Computed values

Ga2S2Te (I41md), As substituting for Te, 1 in 6 / PBEsol+D3(BJ) / net spin magnetisation per cell 1 μ_B / largest single-site spin moment (m<sub>max</sub>) 0.296 μ_B
rhombohedral AlZn<sub>8</sub>Pt<sub>6</sub>(10-11) (No. 148), thickness t = 11.7 Å / r2SCAN+rVV10 / density of states within about 0.2 eV of the Fermi energy 0.342 states/eV per atom
orthorhombic indium vanadate / GW (G₀W₀@r2SCAN) / theoretical largest spacing between adjacent energy levels near the Fermi level 5.524 eV / theoretical gap between the highest occupied and lowest unoccupied levels 5.524 eV
cubic Mg<sub>2</sub>Ca<sub>6</sub>N (No. 225) / DFT-HSE06 / density of states within about 0.4 eV of the Fermi energy 0.635 states/eV per atom
orthorhombic barium manganese fluoride(010) (No. 36), thickness t = 15.1 Å / r2SCAN+rVV10 (remark: not the ground state) / net magnetic moment μ 0.8 μB per atom
trigonal NbTa<sub>2</sub>Hf<sub>3</sub>C<sub>6</sub> (No. 156), scandium dopant on a hafnium site (site 2 of 3), sublattice concentration 1/9 / DFT-r2SCAN / density of states within about 0.4 eV of the Fermi energy 0.237 states/eV per atom
tetragonal ZnRh<sub>3</sub>Cr<sub>2</sub> (No. 123) / DFT-r2SCAN / atomic volume 14 Å^3/atom
tetragonal AgSr<sub>8</sub>(001) (No. 139), thickness t = 8.8 Å / DFT-HSE06 / theoretical band gap 0.0 eV
monoclinic VFrTe<sub>2</sub>(001) (No. 15), thickness t = 8.5 Å / HISS (remark: doubtful: this k-mesh is coarse for a metal) / E<sub>vac</sub> − E<sub>VBM</sub> 5.2 eV
ZnCr2Te4 (Fd-3m), neutral Te vacancy, 28-atom cell, from the pure elements / DFT-HSE06 (remark: doubtful: it includes the strain energy of another functional's geometry) / energy of formation 2.1 eV
orthorhombic Si<sub>2</sub>Se (No. 63), isolated sheet, thickness of 3 layers / HSEsol / E<sub>vac</sub> − E<sub>VBM</sub> 5.1 eV
trigonal AlGaAsSb (No. 156), selenium dopant on an antimony site (next to 4 Ga), sublattice concentration 1/9 / DFT-HSE06 (remark: doubtful: it includes the strain energy of another functional's geometry) / ΔE<sub>sub</sub> 0.2 eV
monoclinic Ni<sub>2</sub>Pd<sub>3</sub>(110) (No. 15), thickness t = 8.2 Å / MEAM (force field) / γ<sub>surf</sub> 1.6 J/m²
orthorhombic Bi<sub>2</sub>Pd<sub>4</sub>Hf<sub>3</sub>Sb<sub>2</sub> (No. 42), neutral vacant antimony site, 33-atom simulation cell / DFT-r2SCAN / theoretical gap between the highest occupied and lowest unoccupied levels 0.000 eV
trigonal Sn<sub>2</sub>CuAu (No. 156), cadmium dopant on a tin site (site 1 of 8), sublattice concentration 1/24 / r2SCAN+SOC / density of states within about 0.4 eV of the Fermi energy 0.329 states/eV per atom
cubic Ru<sub>12</sub>W(001) (No. 204), thickness t = 7.1 Å / DFT-HSE06 (remark: doubtful: it includes the strain energy of another functional's geometry) / γ<sub>surf</sub> 3.0 J/m²